Computed values

| Compound | Symmetry | Method | Density of states at the Fermi energy [states/eV per atom] |
|---|---|---|---|
| ZnSnN$_2$ | P-6m2, hexagonal | PBE+D3(BJ) | 0.285 |